We ran hybrid DFT (HSE06) on a (010) slab of monoclinic TlNi₃O₆ in No. 12 (thickness t = 16.9 Å) and found that its electron affinity χ is 5.1 eV.